Simulation summary

With HSE06, we obtain for Mn2P2Sr (P-3m1) (remark: doubtful: it relaxed to a cell whose proportions differ from the given one's by over 8%) a volume of 23 Å³ per atom.

Calculations on 3R β-CCuNS (R3m) with r2SCAN yield a bulk elastic modulus of 53 GPa.

Calculations on Sn2ZnZr (P4/mmm) with PBEsol yield a near-Fermi-level density of states (DOS, window half-width ≈ 0.2 eV) of 0.555 states/eV per atom, a mean magnitude of the group velocity on the Fermi surface of 6.600 10⁵ m/s, a shear modulus (VRH average) of 19.94 GPa, a Young's modulus E in the Hill approximation of 55.68 GPa, an elastic stiffness c11 of 97.67 GPa and an elastic stiffness c12 of 90.93 GPa.

Calculations on MoRuIrO6 (P3m1) (+1% biaxial strain in the (0001) plane, other dimensions held) with r2SCAN (remark: without LO-TO splitting) yield a highest-frequency Γ mode without LO–TO splitting of 609 cm^-1.

With HSE06, we obtain for S4W2Zn (Fd-3m) a shear modulus (VRH average) of 35.42 GPa, a Young's modulus E in the Hill approximation of 97.10 GPa, an elastic stiffness c11 of 177.1 GPa, an elastic stiffness c12 of 99.06 GPa, an elastic stiffness c44 of 33.20 GPa and a Poisson's ratio (Hill) of 0.371.

With HSE06, we obtain for CuGdO2 (P6_3/mmc) (under biaxial strain of -3% in the (0001) plane) a largest local magnetic moment (spin contribution) of 6.927 Bohr magnetons, an energy difference ΔE with respect to the unstrained lattice of 18.54 meV/atom and a direction-averaged in-plane stress σ_ip (positive for tension) of -6.363 GPa.

With r2SCAN, we obtain for TaTiCo4Al4 (Cmmm) a volume of 13 Å³ per atom.

With r2SCAN, we obtain for BaPdAgCd (R3m) a mass per unit volume of 7.148 g/cm^3, an average nearest-neighbor distance of 2.888 angstrom, a unit-cell edge length a of 4.754 angstrom, a lattice parameter c of 16.52 angstrom and an average distance from the Cd site to its 6 nearest neighbors of 2.792 angstrom.